Relaxed structures from a DFT study of B on Ge's site next to interstitial Li in Ge (Fd-3m); at the measured lattice

They can include metastable forms, forms that only their symmetry keeps from distorting, and reference structures, such as a clean host or a free molecule. Many lattices were held, and may come from another functional. Learned potentials proposed many of the starting structures, and made any amorphous part.

A supercell with the defect (1 B, 63 Ge and 1 Li atoms), relaxed in r2SCAN:
65
Lattice="-11.3141 0.0001 0 -0.0001 11.3155 0 0 0 -11.3156" pbc="T T T"
Ge -10.612 0.699 -10.608
Ge -4.919 0.715 -10.639
Ge -7.806 3.531 -10.623
Ge -2.129 3.53 -10.608
Ge -10.612 6.336 -10.623
Ge -4.951 6.368 -10.607
Ge -7.775 9.193 -10.607
Ge -2.113 9.224 -10.639
Ge -6.35 2.13 -9.207
Ge -0.714 2.114 -9.192
Ge -9.197 4.946 -9.186
Ge -3.546 4.942 -9.196
Ge -6.365 7.778 -9.193
Ge -0.699 7.793 -9.207
Ge -9.201 10.597 -9.196
Ge -3.534 10.61 -9.2
Ge -7.761 0.677 -7.796
Ge -2.128 0.7 -7.771
Ge -10.616 3.527 -7.77
Ge -4.935 3.531 -7.751
Ge -7.78 6.363 -7.778
Ge -2.151 6.381 -7.796
Ge -10.612 9.208 -7.751
Ge -4.951 9.192 -7.783
Ge -9.204 2.035 -6.352
Ge -6.371 4.946 -6.36
Ge -0.793 4.938 -6.352
Ge -9.197 7.772 -6.36
Ge -3.546 7.782 -6.356
Ge -6.361 10.597 -6.356
Ge -3.502 2.115 -6.323
Ge -0.713 10.642 -6.323
Ge -4.95 0.699 -4.945
Li -10.679 3.464 -4.878
Ge -7.788 3.527 -4.942
Ge -4.935 6.336 -4.945
Ge -10.616 6.355 -4.942
Ge -7.807 9.208 -4.945
Ge -2.129 9.194 -4.945
Ge -10.777 0.799 -4.78
Ge -2.029 3.365 -4.78
Ge -6.365 2.114 -3.528
B -0.698 2.131 -3.544
Ge -3.502 4.909 -3.53
Ge -6.35 7.793 -3.544
Ge -0.714 7.778 -3.528
Ge -9.234 10.642 -3.53
Ge -3.475 10.668 -3.528
Ge -9.204 4.938 -3.45
Ge -1.943 0.885 -2.3
Ge -10.777 3.366 -2.213
Ge -7.786 0.7 -2.114
Ge -4.949 3.53 -2.113
Ge -7.761 6.381 -2.092
Ge -2.128 6.356 -2.114
Ge -10.612 9.194 -2.113
Ge -4.919 9.225 -2.13
Ge -3.475 2.114 -0.766
Ge -0.714 10.668 -0.767
Ge -9.234 2.116 -0.74
Ge -6.361 4.942 -0.696
Ge -0.713 4.909 -0.74
Ge -9.201 7.782 -0.696
Ge -3.534 7.786 -0.708
Ge -6.357 10.61 -0.709

A supercell with the defect (1 B, 63 Ge and 1 Li atoms), relaxed in PBEsol:
65
Lattice="-11.3141 0.0001 0 -0.0001 11.3155 0 0 0 -11.3156" pbc="T T T"
Ge -10.612 0.7 -10.611
Ge -4.915 0.711 -10.643
Ge -7.808 3.53 -10.622
Ge -2.128 3.531 -10.611
Ge -10.613 6.334 -10.622
Ge -4.951 6.367 -10.607
Ge -7.776 9.192 -10.607
Ge -2.117 9.228 -10.643
Ge -6.347 2.128 -9.211
Ge -0.714 2.115 -9.191
Ge -9.199 4.944 -9.182
Ge -3.547 4.938 -9.196
Ge -6.366 7.777 -9.192
Ge -0.701 7.796 -9.211
Ge -9.204 10.596 -9.195
Ge -3.535 10.609 -9.198
Ge -7.758 0.676 -7.8
Ge -2.126 0.702 -7.772
Ge -10.615 3.527 -7.765
Ge -7.779 6.363 -7.778
Ge -2.152 6.385 -7.8
Ge -4.951 9.192 -7.781
Ge -4.936 3.53 -7.749
Ge -10.613 9.207 -7.749
Ge -9.204 2.035 -6.353
Ge -6.376 4.944 -6.359
Ge -0.793 4.939 -6.353
Ge -9.199 7.768 -6.359
Ge -3.547 7.781 -6.353
Ge -6.362 10.596 -6.353
Ge -3.501 2.117 -6.321
Ge -0.711 10.643 -6.321
Ge -4.947 0.7 -4.945
Li -10.686 3.456 -4.871
Ge -7.792 3.527 -4.942
Ge -4.936 6.334 -4.944
Ge -10.615 6.351 -4.942
Ge -7.809 9.207 -4.944
Ge -2.128 9.196 -4.945
Ge -10.779 0.81 -4.778
Ge -2.019 3.363 -4.778
Ge -6.366 2.115 -3.529
B -0.7 2.128 -3.543
Ge -3.501 4.907 -3.532
Ge -6.347 7.796 -3.542
Ge -0.714 7.777 -3.529
Ge -9.236 10.643 -3.532
Ge -3.471 10.672 -3.521
Ge -9.204 4.939 -3.449
Ge -1.936 0.892 -2.306
Ge -10.779 3.363 -2.224
Ge -7.785 0.702 -2.116
Ge -4.947 3.531 -2.114
Ge -7.758 6.385 -2.09
Ge -2.126 6.358 -2.116
Ge -10.612 9.196 -2.114
Ge -4.915 9.228 -2.126
Ge -3.471 2.107 -0.771
Ge -0.721 10.672 -0.771
Ge -9.236 2.117 -0.741
Ge -6.362 4.938 -0.695
Ge -0.711 4.907 -0.742
Ge -9.204 7.781 -0.695
Ge -3.535 7.783 -0.708
Ge -6.36 10.609 -0.708

A supercell with the defect (1 B, 63 Ge and 1 Li atoms), relaxed in RPBE:
65
Lattice="-11.3141 0.0001 0 -0.0001 11.3155 0 0 0 -11.3156" pbc="T T T"
Ge -10.612 0.699 -10.611
Ge -4.914 0.712 -10.644
Ge -7.81 3.529 -10.621
Ge -2.129 3.531 -10.611
Ge -10.613 6.333 -10.621
Ge -4.951 6.367 -10.606
Ge -7.776 9.192 -10.607
Ge -2.116 9.229 -10.644
Ge -6.345 2.128 -9.212
Ge -0.713 2.115 -9.191
Ge -9.199 4.943 -9.18
Ge -3.548 4.938 -9.195
Ge -6.366 7.777 -9.192
Ge -0.7 7.798 -9.212
Ge -9.205 10.595 -9.195
Ge -3.535 10.608 -9.197
Ge -7.756 0.676 -7.801
Ge -2.126 0.702 -7.773
Ge -10.615 3.527 -7.762
Ge -7.78 6.363 -7.778
Ge -2.152 6.387 -7.802
Ge -4.951 9.192 -7.781
Ge -4.936 3.529 -7.747
Ge -10.613 9.207 -7.747
Ge -9.204 2.031 -6.353
Ge -6.377 4.943 -6.358
Ge -0.798 4.939 -6.353
Ge -9.199 7.766 -6.358
Ge -3.548 7.781 -6.352
Ge -6.362 10.595 -6.352
Ge -3.5 2.118 -6.321
Ge -0.71 10.643 -6.321
Ge -4.947 0.699 -4.945
Li -10.685 3.458 -4.872
Ge -7.795 3.527 -4.942
Ge -10.615 6.347 -4.942
Ge -4.936 6.333 -4.944
Ge -7.81 9.207 -4.944
Ge -2.129 9.196 -4.945
Ge -10.781 0.811 -4.776
Ge -2.017 3.362 -4.776
Ge -6.366 2.116 -3.53
B -0.698 2.131 -3.545
Ge -3.5 4.907 -3.533
Ge -6.346 7.798 -3.543
Ge -0.713 7.777 -3.53
Ge -9.236 10.643 -3.533
Ge -3.469 10.674 -3.519
Ge -9.204 4.939 -3.445
Ge -1.933 0.895 -2.31
Ge -10.781 3.362 -2.225
Ge -7.785 0.702 -2.116
Ge -4.947 3.531 -2.114
Ge -7.756 6.387 -2.09
Ge -2.126 6.358 -2.116
Ge -10.612 9.196 -2.114
Ge -4.914 9.23 -2.126
Ge -3.469 2.105 -0.773
Ge -0.723 10.674 -0.773
Ge -9.236 2.118 -0.742
Ge -6.362 4.938 -0.694
Ge -0.71 4.907 -0.742
Ge -9.205 7.781 -0.694
Ge -3.535 7.783 -0.707
Ge -6.36 10.609 -0.707
